Within r²SCAN+rVV10, a Cl atom (bonded to Al; accepting 2 H bonds from O) of intact adsorbed [AlMe2Cl]2 on low-cristobalite SiO2 (101) facet terminated by single silanols at 4.9/nm² (coverage 0.61 per nm²) (remark: partly dissociated, with a bond stretched by over 18%) is found to have an interatomic distance between bonded Cl and Al atoms of 2.22 Å, a d_min(H···A) for H-bonds accepted from O of 1.98 Å and a height along the surface normal, measured from the adsorbate-free slab's topmost heavy atom of 1.8 Å.